First-principles data

Rh2Ge3Te3 in R-3 by r2SCAN => mass density 7.37 g/cc, energy above the convex hull of competing phases -18 meV/atom, cohesive energy 4.09 eV atom⁻¹